First-principles data

## amorphous Ga-Zn mixed oxide with a molar Ga-to-Zn ratio of 1:1, Ga atom (bonded to 4 O; 2.82 Å from the defect) at interstitial H (charge -1; as H on metal; nearest metals Zn at 1.7 Å, Ga at 1.8 Å, Zn at 2.6 Å, Ga at 2.7 Å and Zn at 2.7 Å)
HSE06 on r2SCAN geometries results
remark: such values missed their lab check; a learned potential made the glass; usually not the lowest form at this charge
quadrupole coupling C_Q of ⁷¹Ga: -23.5 MHz